[PBEsol] Ag4Pd4La3 in Immm: electronic density of states near the Fermi level (within about 0.4 eV) = 0.492 states/eV per atom, G_VRH = 20.07 GPa, isotropic Young's modulus in the Voigt–Reuss–Hill (VRH) scheme = 56.23 GPa, ν_H = 0.401, polycrystalline P-wave velocity = 3.662 km s⁻¹, isotropic aggregate V_S = 1.488 km s⁻¹